An In atom (bonded to 6 O at 2.14 to 2.30 Å) in amorphous In2O3 (defect-free, quenched sample 2) was studied in r2SCAN meta-GGA (remark: such values missed their lab check, which had only other elements; a learned potential made the glass), where its C_Q(¹¹⁵In) equals -143 MHz and its quadrupolar asymmetry parameter ηQ equals 0.78.
One He atom in organosilicate glass (SiCOH) with one methyl group to each Si (modelled as Si22C22O33H66) (at one cell's bottleneck, centred 1.33 Å from the nearest atom of the undisturbed glass, closest contact He to H 2.20 Å) was studied in r2SCAN+rVV10 (remark: the glass is a bond-switching model), where its distance covered in the barrier-crossing hop equals 3.9 Å, its largest net host-atom displacement for the hop across the barrier equals 0.7 Å, its diffusion barrier of that individual hop from its less stable site, with coarser settings equals 0.08 eV and its energy barrier for that single jump from its lower-energy side at coarser settings equals 0.17 eV.
An O atom (bonded to 2 In and 1 Ga; 2.96 Å from the defect) at an O vacancy (charge 0; the missing O was bonded to 3 In and 1 Ga; nearest metals Ga at 1.4 Å, In at 1.8 Å, In at 2.3 Å, In at 2.9 Å and Ga at 3.7 Å) in amorphous In-Ga-Zn oxide (In:Ga:Zn = 3:2:1) was studied in r2SCAN meta-GGA (remark: such values missed their lab check; a learned potential made the glass; the structure isn't a minimum in HSE06), where its ¹⁷O C_Q equals 5.62 MHz and its quadrupolar asymmetry parameter ηQ equals 0.06.
Within HISS, an As dangling bond (backed by one Al, one Ga and one In) near the interface of Al2O3 on As-terminated In0.5Ga0.5As(001) (1.1 Å into the In0.5Ga0.5As from interface 1, the upper As-terminated (001) face of In0.5Ga0.5As against Al2O3, total charge 0, reaction: among the atoms of As• + HF, a step that breaks F-H and forms As-H) (remark: one path at one site in one model; not checked against measurements) is found to have a ΔE_rxn of -0.81 eV.
Within r2SCAN meta-GGA, the Σ57 (871)[-111] symmetric tilt grain boundary in bcc Mo is found to have a smallest distance between two Mo atoms of 2.47 Å.
Within rev-vdW-DF2, the (113) surface of TiSi2 (space group Fddd) (outer planes as cut: Si/Ti/Ti/Si at depths of 0.0/0.2/0.8/1.0 Å, axes: 4.8 × 8.3 × 8.5 Å) (remark: not checked against measurements; the surface reconstructs far from this termination) is found to have a surface energy σ (at mid-range chemical potentials) of 2.49 J m⁻², a surface energy σ (Si-poor limit) of 2.47 J m⁻² and a surface energy σ (Si-rich limit) of 2.51 J m⁻².
An In atom (bonded to 4 O; to 5 O without the defect; 3.23 Å from the defect) at interstitial H (charge +1; as a hydroxyl; nearest metals Zn at 2.3 Å, Ga at 2.4 Å, Ga at 2.7 Å, Zn at 2.9 Å and Zn at 3.1 Å) in amorphous In-Ga-Zn-O (In:Ga:Zn = 1:1:2) was studied in r2SCAN meta-GGA (remark: such values missed their lab check, which had only other elements; a learned potential made the glass; includes a lasting rearrangement of the glass), where its C_Q(¹¹⁵In) equals 196 MHz and its quadrupolar asymmetry parameter ηQ equals 0.69.
a bilayer of WSSe (S-W-Se from the bottom) on MoSe2 in AbA BcB stacking (sites lettered from the bottom, anions in capitals, strained to a common lattice) was studied in optB86b-vdW (remark: not checked against measurements), where its valence band edge Ev relative to the vacuum above the top surface equals -4.715 eV and its conduction band edge with respect to the vacuum level above the slab equals -3.611 eV.
substrate-free 1L black phosphorus (phosphorene) with one adsorbed Ag atom was studied in HSE06 hybrid DFT, where its equilibrium charge state at midgap equals 1 e, its most positive thermodynamically stable charge equals 1 e and its lower end of the range of stable charges equals 0.00 e.
Within r2SCAN meta-GGA, a free-standing 0.83 nm diameter [001] nanowire of Al2Cu (space group I4/mcm) (periodic Al12Cu6 cell of 18 atoms, current parallel to the wire, at 300 K) (remark: not checked against measurements) is found to have a conductance in the ballistic limit of 3.40 G₀, a ballistic conductance per unit cross-sectional area of 0.489 ×10¹⁵ S/m², a ballistic conductance per area normalized to the bulk value of 0.438 and a σ/σ_bulk in the constant relaxation time approximation with τ = τ_bulk of 0.239.
Within ωB97M-V//PBE0-D3(BJ), the gas-phase reaction Rh(hfac)(CO)2 → Rh(CO)2 + hfac (hfac: hexafluoroacetylacetonate) (remark: not checked against measurements) is found to have a ΔrH(298 K) of 427.4 kJ mol⁻¹.
the gas-phase reaction SiMe3Cl + H2O → SiMe2Cl(OH) + CH4 was studied in ωB97M-V//PBE0-D3(BJ) (remark: not checked against measurements; the barrier from the reactants' complex may be much higher), where its apparent enthalpy barrier of the single step at 298 K, relative to infinitely separated reactants equals 181.5 kJ mol⁻¹, its one-step free-energy barrier at T = 298 K and p = 1 bar, measured from the isolated reactants equals 225 kJ mol⁻¹, its one-step free-energy barrier at T = 500 K and p = 1 bar, measured from the isolated reactants equals 256 kJ mol⁻¹ and its one-step free-energy barrier at T = 700 K and p = 1 bar, measured from the isolated reactants equals 286 kJ mol⁻¹.
Within r2SCAN + Landauer transport, the fcc Cu(111) / ~10 Å melt-quenched W2C / fcc Cu(111) junction (lowest total energy among 3 small samples, order bottom to top, close-packed directions parallel, twinned leads) (remark: this method missed its lab check on sharp joins of pure metals; a learned potential made the glass) is found to have a RA product of 2.31 fΩ m², a mean electron reflectance of 72.1 % and a ballistic Landauer conductance per unit area of 0.3114 ×10¹⁵ S/m².
Within B3LYP-D4/C-PCM with no outer waters, [Ru(HO2)2(OH)(H2O)3](aq) (octahedral, doublet, ligand bound by 2 O, protonated at O ×2; ligand, in any protonation state: peroxide) is found to have a Ru–O(ligand) bond length of 1.982 Å, a Ru–O(hydroxo) bond length of 1.960 Å, a shortest Ru–Ow bond distance of 2.122 Å and a maximum Ru–O(water) bond length of 2.182 Å.
Within B2GP-PLYP-D3(BJ)//ωB97X-D3(BJ), the gas-phase dissociative ionization e⁻ + Si(iPr)F3 → Si(iPr)F2 + F⁺ + 2 e⁻ (remark: not checked against measurements) is found to have a thermochemical threshold Eth(0 K) of 24.32 eV.
Within r2SCAN meta-GGA, an O atom (of a hydroxyl; neighbours Zn at 2.12 Å (which has 4 O), In at 2.19 Å (5 O), In at 2.20 Å (6 O); H at 0.982 Å; 0.98 Å from the defect) at interstitial H (charge +1; as a hydroxyl; nearest metals In at 2.5 Å, In at 2.6 Å, Zn at 2.8 Å, In at 3.1 Å and Ga at 3.3 Å) in amorphous In-Ga-Zn-O (In:Ga:Zn = 10:1:1) (remark: not checked against measurements; a learned potential made the glass; without the cell's charged background, about 0.2 eV higher per unit of positive charge; with the core hole its sign may differ) is found to have an initial-state O 1s binding energy relative to the average for oxygen in the defect-free film of 1.49 eV and a ΔEB(O 1s, initial state) with respect to the same site in the defect-free cell of 1.82 eV.
Within r2SCAN+rVV10//rev-vdW-DF2, COOH(ads) → CO(ads) + OH(ads) on Al3Ta(110) with Al termination (remark: the same calculation in rev-vdW-DF2 missed its lab check) is found to have an energy barrier for the surface reaction from the adsorbed initial state of 0.64 eV.
a dangling bond on an N atom bonded to two Al and one Ga, near SiO2/polar-Al0.25Ga0.75N interfaces (0.8 Å into the Al0.25Ga0.75N from interface 2, the N face, (000-1), of Al0.25Ga0.75N against SiO2, total charge +1, reaction: N-H + H on an anion → bare N + H2) was studied in r2SCAN meta-GGA (remark: one path at one site in one model; the end was held apart, and is no minimum; a doubtful saddle; no saddle lies above both ends; more than one step, with one saddle converged; only H's modes are counted; not checked against measurements), where its ΔZPE of the forward barrier for H equals -0.231 eV, its zero-point energy of the transition state minus that of the reactant state, with deuterium equals -0.163 eV, its zero-point energy correction to the reverse barrier for hydrogen equals 0.000 eV, its change in reverse barrier height due to zero-point energy, D case equals 0.000 eV, its zero-point energy correction to the reaction energy, with hydrogen equals -0.231 eV and its ZPE correction to ΔE_rxn with D in place of H equals -0.163 eV.
CH3I/β-Mo2N(001) (mixed Mo/N termination) was studied in optB88-vdW//rev-vdW-DF2 (remark: the same calculation in rev-vdW-DF2 missed its lab check on binding energies), where its Gibbs free energy change on adsorption (harmonic) at 200 °C and 10 Pa equals -0.06 eV, its Gibbs free energy change on adsorption (harmonic) at 300 °C and 10 Pa equals 0.16 eV and its Gibbs free energy change on adsorption (harmonic) at 400 °C and 10 Pa equals 0.37 eV.
Within HISS, Ir in an interstitial position (Ir_i) in beta-Si3N4 (N↑ − N↓ equivalent to 1 μB at q = +2 and 2 μB at q = +1) (remark: such values missed their lab check) is found to have a luminescence band width at 0 K for capture of an electron by the defect with charge +2 of 0.66 eV.
Within rev-vdW-DF2//r2SCAN+rVV10, the etch step *PtF2 + *F → PtF3(g) (the Pt is an adatom, and takes F from the terrace) on Pt(111) with 3.7×10¹⁴ F/cm² on its terrace (surface unit cell of 1.07 nm²) (remark: not checked against measurements; its electronic state is in doubt; the open-shell product is less sure) is found to have a reaction energy to the separated products of 2.84 eV and a desorption energy of the product molecule of 3.14 eV.
Within HSE06 hybrid DFT, the H-N pair (H_i–N_i) in monoclinic HfO2 (space group P21/c) (N↑ − N↓ equivalent to 0 μB at q = 0 and 1 μB at q = -1) (remark: one charge is never the lowest (negative U)) is found to have an offset ΔQ of the potential energy curve minima for charge states 0 and -1 of 3.94 amu^½ Å and a maximum ionic displacement between the 0 and -1 charge states of 0.43 Å.
boron impurity at the CSL Σ3 (111)[1-10] symmetric tilt boundary in face-centred cubic rhodium (one segregated atom for every 0.75 nm² of boundary) was studied in RPBE (remark: the same calculation in r2SCAN missed its lab check), where its solute binding energy at the most stable site relative to an interstitial site in bulk Rh, negative if bound equals 0.00 eV.
SrTiO3 perovskite (2 La_Sr + 1 Sr vacancy per 4 f.u.) (lowest arrangement found, stress-free, space group Amm2, pseudocubic axes a ≤ b ≤ c, single domain at 0 K and fixed strain) was studied in GGA-PBEsol (remark: the same calculation in r2SCAN+rVV10 missed its lab check; a very soft mode makes the permittivity uncertain along one axis; the cell is polar, so this may be a frozen ferroelectric's response; omits the quantum motion that keeps real SrTiO3 non-polar), where its average static permittivity ⟨εs⟩ equals 205, its static εr (E ∥ a) equals 358, its static dielectric constant along b equals 110 and its static relative permittivity along the c axis equals 147.